| Crystal | Symmetry | System | Method | Remark | Result |
|---|---|---|---|---|---|
| rhombohedral HgZn$_{3}$Te$_{4}$ | R3m, no. 160 | Bi$_\text{Te}$ (site 4 of 4), 1-in-16 replacement | DFT (LDA) | doubtful: it includes the strain energy of another functional's geometry | ΔE$_{sub}$ 1.64 eV |
| monoclinic ZrPt$_{2}$Se$_{4}$Te$_{2}$ | Cm, no. 8 | isolated sheet, 1-layer-thick film | optB88-vdW | doubtful: the gap is so narrow that the bands may be crossed or inverted | theoretical minimum vertical band gap 0.328 eV |
| tetragonal Ru$_{4}$PdSi$_{5}$ (110) | P4/mmm, no. 123 | 8.3 Å thin film | HISS | - | electronic density of states near the Fermi level (within about 0.2 eV) 0.289 states/eV per atom |
| MgYAl | - | (10-10) film, about 9 Å thick, with La for the outermost Y | hybrid DFT (HSE06) | - | theoretical bandgap 0.00 eV |
| hexagonal MgAu$_{6}$Ag | P$\bar{6}$m2, no. 187 | neutral V$_\text{Au}$ (site 1 of 2), 24-atom supercell | HSEsol | - | electronic density of states near the Fermi level (within about 0.4 eV) 0.228 states/eV per atom |
| tetragonal Mg$_{2}$VRh$_{5}$B$_{2}$ | P4/mbm, no. 127 | neutral Rh$_\text{V}$, 40-atom simulation cell, with respect to the elemental phases | DFT (PBEsol) | - | energy of formation 1.09 eV |
| CaY$_{4}$Pt$_{5}$ | - | slab cut parallel to the (101) plane, thickness ≈ 10 Å, indexed as {510} in the underlying cubic cell, Au substituted for the outermost Pt | N12 | - | theoretical bandgap 0.00 eV |
| trigonal Ca$_{2}$PdAu$_{3}$In$_{2}$ | P3m1, no. 156 | neutral V$_\text{Ca}$ (14-fold site), 32-atom simulation cell, with respect to the elemental phases | DFT (r2SCAN) | - | energy of formation 3.10 eV |